wurtzite gallium(III) nitride, Mg_Ga-Fᵢ complex, charge -1, spin 1/2, about Cs symmetry, nucleus: Ga with 4 N at 1.94 to 1.95 Å, 4.15 Å from the atom with the most spin, mean of 2 alike
functional: PBEsol on HSE06 geometries
remark: the isotropic part lacks core polarization
isotropic hf interaction constant a of ⁶⁹Ga: -2.43 MHz
axial hyperfine coupling constant b of ⁶⁹Ga (with A∥ = a + 2b): 2.23 MHz

monoclinic gallium(III) oxide, Li_Ga-N_O complex, charge +1, spin 1, on the Ga site with 4 O at a mean 1.84 Å and the O site with 3 Ga at a mean 1.91 Å, about C1 symmetry, nucleus: Ga with 5 O at 1.92 to 2.04 Å and 1 N at 2.20 Å, 2.2 Å from the atom with the most spin
functional: r²SCAN on HSE06 geometries
remark: the isotropic part lacks core polarization; in a test radical the isotropic part was over 25% off the all-electron value
isotropic hf interaction constant a of ⁶⁹Ga: 43.1 MHz
axial hyperfine coupling constant b of ⁶⁹Ga (with A∥ = a + 2b): 8.01 MHz